Computed values

Task: estimate the evGW0@r2SCAN result for trigonal Ba2 O3 Sr1 [P-3m1].
Answer: calculated band gap 4.0 eV

Task: estimate the optB88-vdW result for triclinic As2 S4 Sr1 [P1].
Answer: calculated band gap 1.1 eV

Q: What does N12-SX give for trigonal S3 Se3 Sn2 Ti1 [P3m1] (P = 1 GPa)?
A: The calculated band gap is 1.0 eV.

Task: estimate the HSE06 result for cubic Nb1 W1 [Fd-3m] ([001] axis strained uniaxially by -1%).
Answer: calculated band gap 0.0 eV

Task: estimate the RS-DDH result for orthorhombic rubidium selenide [Fdd2].
Answer: calculated band gap 3.6 eV

Task: estimate the HSE06 result for tetragonal Au5 Cr2 Ir1 [I4/mmm].
Answer: calculated band gap 0.0 eV

Task: estimate the HSE06 result for Nb3Au2 [I4/mmm] (-2.4% biaxial strain in the (001) plane).
Answer: calculated band gap 0.0 eV

Q: What does PBEsol+DMFT give for tetragonal Mn1 Na1 Sb1 [P4/nmm] (remark: not the ground state)?
A: The calculated band gap is 0.0 eV.